* near-interfacial O_i defect in the a-HfO<sub>2</sub>/single-layer WS<sub>2</sub> heterostructure, z = 3.7 Å into a-HfO<sub>2</sub> (z = 0 at interface 2), nearest bonded atoms 2 Hf at q = 0 and 4 Hf at q = -2: HSE06+D3(BJ) (remark: one site in one model; a metastable level; includes a wider rearrangement of the stack; its depth differs with its charge; this method missed its lab check; includes rebonding) Franck–Condon level for the -1 → -2 charge change, measured up from the VBM of monolayer WS<sub>2</sub> 2.34 eV, E<sub>relax</sub> after vertical transition (-1 → -2) 2.24 eV, configuration-coordinate difference ΔQ between the -1 and -2 charge states 11.0 amu^½ Å